Q: What does DFT-r2SCAN give for Ca$_{2}$MnBiO$_{6}$ (C2/m) (uniaxial strain ∥ [010]: -2.4%, transverse dimensions constant)?
A: The total magnetic moment per atom is 0.32 μB per atom.